DFT results

- elementary step MoO2Cl2(ads) + SiI3(ads) → MoO2Cl(ads) + SiClI3(ads) on Si-terminated hexagonal MoSi2(10-11): rev-vdW-DF2 (remark: a lower path, on which other bonds change too, may exist) Mo-Cl distance in the transition state (breaking bond) 2.77 Å, Cl-Si distance in the transition state (forming bond) 2.75 Å, magnitude of the transition state's imaginary frequency (rigid slab) 66 cm-1, net Bader charge on the adsorbate in the transition state -2.19 e, zero-point correction to the forward barrier -0.01 eV